{"formula": "hexagonal BaGeSi3O9", "sg": "P-6c2", "xc": "r2SCAN meta-GGA", "shear modulus of elasticity [GPa]": 70, "Young's modulus (Y) [GPa]": 180}